DFT results

Calculations on orthorhombic CrCo(001) surface (Pmma, No. 51) (12.9 Å film) with MACE-MPA-0 (machine-learned potential) yield a surface energy of 2.6 J/m².
With hybrid DFT (HSE06), we obtain for a neutral Ba vacancy (next to 2 Se and 4 Te) in Ba4SeTe3 (Cmmm) (32-atom cell) a computed widest gap near the Fermi level of 2.082 eV, a computed gap between filled and empty levels of 0.000 eV and a largest spin moment on one atom of 0.554 μB.
Calculations on hexagonal CaMgIn(10-10) surface (P-62m, No. 189) (13.8 Å film) with SG4 yield a computed band gap of 0.0 eV.
With SCAN+rVV10, we obtain for Y3NiAlS7 (P63) a computed widest gap near the Fermi level of 1.418 eV and a computed gap between filled and empty levels of 1.418 eV.
Calculations on Mg2Si (Pnma) with DFT (PBEsol) yield a density of states within about 0.4 eV of the Fermi level of 0.227 states/eV per atom.
Calculations on cubic HfZrMoIr (F-43m, No. 216) with DFT (PBEsol) yield a density of states within about 0.2 eV of the Fermi level of 0.831 states/eV per atom, a mean Fermi velocity of 3.887 10⁵ m/s, a shear modulus (Hill average) of 88.49 GPa, a Young's modulus (Hill average) of 231.4 GPa, an elastic constant C11 of 347.8 GPa and an elastic constant C12 of 126.2 GPa.
With r2SCAN+SOC, we obtain for rhombohedral Rb4BeP2 (R-3m, No. 166) (remark: doubtful: it includes the strain energy of another functional's geometry) a formation energy of -0.5 eV per atom.
With r2SCAN+D3(BJ)-ATM, we obtain for As substituting for Te in Fr2ZnTe2 (C2/c) (1 in 12) a substitution energy of 1.9 eV.
With DFT (r2SCAN), we obtain for a neutral H interstitial defect (H_i) in tetragonal BaMg2Ag4 (I4/mmm, No. 139) (28-atom cell, from the pure elements) a formation energy of 0.2 eV.
Calculations on Ge incorporated on the Pb sublattice (Ge_Pb) in α-plumbic oxide (1 in 8) with HLE17 yield a computed gap between filled and empty levels of 0.000 eV.
With hybrid DFT (HSE06), we obtain for monoclinic dicobalt diphosphate(010) surface (P2_1/c, No. 14) (14.5 Å film) (remark: not the ground state) a mean distance to the nearest neighbour of 1.613 Å, a distance between the film's outermost nuclei of 13.92 Å and a shortest distance between two atoms of 1.511 Å.
With DFT (r2SCAN), we obtain for orthorhombic HfFe6Ga6 (Immm, No. 71) a lattice constant a of 4.982 Å, a lattice constant b of 8.438 Å and a lattice constant c of 8.556 Å.
Calculations on Pd incorporated on the Cu sublattice (Pd_Cu) in tetragonal Ti3WCu2 (P4/mmm, No. 123) (25% Pd) with DFT-LDA yield a density of states within about 0.4 eV of the Fermi level of 1.046 states/eV per atom.
With DFT (r2SCAN), we obtain for a neutral P vacancy (site 3 of 4) in In4Ga3BP8 (P2) (32-atom cell) (remark: doubtful: the result may have an error that comes from the set-up or the analysis) a mean outward shift of the defect site's first shell of neighbours of 0.520 Å.
With DFT (r2SCAN), we obtain for the (100) surface of HfTa2Ge2 (P4/mbm) (6.9 Å film) a work function of 4.4 eV.
Calculations on Zn incorporated on the Au sublattice (Zn_Au) in tetragonal Au2In3Sb (P-4m2, No. 115) (1 in 8) with DFT (r2SCAN) yield a substitution energy of 0.8 eV.